DFT results

Within PBE, YMn6Sn6 (P6/mmm) (+1.2% uniaxial strain along [0001]) is found to have an average transverse strain of -0.174 %. Within PBE0, trigonal In4GaAlN6 (P3m1) is found to have a calculated smallest direct gap of 1.790 eV. Within r2SCAN, tetragonal ZnCu (P4mm) (at the lattice parameters of MgCu) (remark: doubtful) is found to have a DOS within ~0.2 eV of E_F of 0.283 states/eV per atom. trigonal ZrTa (P-3m1) was studied in PBEsol, where its DOS within ~0.2 eV of E_F equals 1.512 states/eV per atom and its average electron speed at the Fermi level equals 2.942 10⁵ m/s.